Simulation summary

With r²SCAN+rVV10//rev-vdW-DF2, we obtain for *CH₃CCHCCH₃ → *CH₃CCHCCH₂ + *H on the Al/Ni-terminated NiAl(110) facet (remark: not checked against measurements) an energy of reaction with all species adsorbed separately of -0.20 eV.
With rev-vdW-DF2, we obtain for MoO(NH)(OH)Cl₂* decomposition to MoO(NH)(OH)Cl* + Cl* over Mo/N-terminated β-Mo₂N(001) (remark: this method puts whole depositions too far uphill) an energy of reaction with all species adsorbed separately of -0.91 eV.